1. H2InI2Br3 in P1: r²SCAN+D3(BJ) (remark: doubtful) mh* (harmonic average over directions) 1.309 m0
2. Li2ZnSiS4 in Pmn21: PBEsol+D3 (remark: doubtful) mh* (harmonic average over directions) 1.295 m0
3. InGa2Al2P3Sb2 in Cm: DFT-r2SCAN mh* (harmonic average over directions) 0.291 m0, ω_max(Γ) of the simulation cell 409.5 cm-1, excess enthalpy over a mechanical mixture of Imm2 Ga3Al2P3Sb2 and Imm2 In3Al2P3Sb2 13.21 meV per atom
4. InSeS in P21/c: DFT-PBEsol mh* (harmonic average over directions) 0.759 m0, isotropic shear modulus μ (Hill approximation) 15.07 GPa, E_Hill 38.73 GPa, Poisson's ratio from the Hill-averaged bulk and shear moduli 0.285, vL (polycrystal) 3.204 km s⁻¹
5. InSbV2O8 in P2: AK13 (remark: doubtful) mh* (harmonic average over directions) 2.058 m0
6. Y3TaS7 in Cmcm: DFT-r2SCAN mh* (harmonic average over directions) 0.816 m0
7. NaCu3O2 in P-3m1: DFT-PBEsol mh* (harmonic average over directions) 0.859 m0, C11 52.29 GPa, C12 33.81 GPa, C13 13.52 GPa, C33 15.76 GPa
8. MgAlNS in P4/mmm: LAK mh* (harmonic average over directions) 0.378 m0
9. CsZnAs in P4/nmm: LMBJ (remark: doubtful) mh* (harmonic average over directions) 0.437 m0
10. Mn2F3I in Cm: r²SCAN+D3(BJ) (remark: not the ground state; doubtful) mh* (harmonic average over directions) 8.519 m0
11. La3NOSeS in Cm: DFT-r2SCAN (remark: doubtful) mh* (harmonic average over directions) 1.606 m0
12. Mg2CuInS4 in I-42m: DFT-PBEsol (remark: doubtful) mh* (harmonic average over directions) 0.582 m0
13. Sb2InGaS6 in R3: DFT-PBEsol mh* (harmonic average over directions) 0.600 m0, ω_max(Γ) of the simulation cell 310.8 cm-1
14. NaCd2InSe4 in I-42m: HLE16 mh* (harmonic average over directions) 0.710 m0
15. Rh2Cl2I3Br in P1: r²SCAN+D3(BJ) (remark: doubtful) mh* (harmonic average over directions) 2.389 m0
16. In2Ga2AlN5 in R3m: DFT-r2SCAN mh* (harmonic average over directions) 0.384 m0
17. InAl4P4Sb in R3m: r²SCAN+D3(BJ)-ATM+SOC mh* (harmonic average over directions) 0.271 m0
18. Li2Mg2SbBi in P4mm: DFT-r2SCAN mh* (harmonic average over directions) 0.314 m0
19. Pb3SnS3Se in R3m: DFT-r2SCAN mh* (harmonic average over directions) 0.114 m0
20. MgZn4Te2Se3 in Cm: rev-vdW-DF2 mh* (harmonic average over directions) 0.219 m0
21. AgTlGeCl6 in P312: r²SCAN+SOC mh* (harmonic average over directions) 1.710 m0
22. Y2ZrO5 in Cmcm: DFT-PBEsol (remark: doubtful) mh* (harmonic average over directions) 1.266 m0
23. Li3Sr3P2Sb in P-62m: DFT-PBEsol mh* (harmonic average over directions) 0.260 m0, isotropic shear modulus μ (Hill approximation) 32.27 GPa, E_Hill 77.35 GPa, C11 72.19 GPa, C12 21.62 GPa
24. Cd2SnSiP4 in I-4: DFT-PBEsol mh* (harmonic average over directions) 0.293 m0, isotropic shear modulus μ (Hill approximation) 34.27 GPa, E_Hill 88.91 GPa, C11 105.8 GPa, C12 55.97 GPa
25. LiAlS2O8 in C2/m: MS-PBEl (remark: doubtful: it relaxed to a cell whose proportions differ from the given one's by over 8%) mh* (harmonic average over directions) 2.354 m0
26. Mg2CdZnS4 in R3m: DFT-r2SCAN mh* (harmonic average over directions) 0.620 m0
27. ZnSnSbP in Cc: DFT-r2SCAN mh* (harmonic average over directions) 0.097 m0, ω_max(Γ) of the simulation cell 323.6 cm-1, excess enthalpy over a mechanical mixture of I-42d ZnSnP2 and I-42d ZnSnSb2 26.77 meV per atom
28. Cd3Zn2S4Te in Imm2: DFT-r2SCAN mh* (harmonic average over directions) 0.549 m0, ω_max(Γ) of the simulation cell 315.8 cm-1
29. NaAgC2 in P4/mmm: mBJ mh* (harmonic average over directions) 1.099 m0
30. CsRbK2Se2 in P4mm: r²SCAN+D3(BJ) mh* (harmonic average over directions) 1.586 m0
31. Cs2NaRhCl6 in P-3m1: DFT-r2SCAN mh* (harmonic average over directions) 4.011 m0
32. SnPtO4 in I41md: DFT-r2SCAN mh* (harmonic average over directions) 2.095 m0